DFT results

At the DFT-HSE06 level, LaTi2SnC in #123 shows a lowest optical phonon at the zone centre (negative if imaginary) of -62.65 cm⁻¹. According to DFT-PBEsol, NiPtCu8 in P2/m has a lowest optical phonon at the zone centre (negative if imaginary) of 58.67 cm⁻¹. At the DFT-HSE06 level, TaPd2 in #71 ((001) in-plane biaxial strain of +2.4%) shows a lowest optical phonon at the zone centre (negative if imaginary) of 110.0 cm⁻¹. At the DFT-HSE06 level, CsAg2YCl6 in #148 shows a lowest optical phonon at the zone centre (negative if imaginary) of 28.24 cm⁻¹.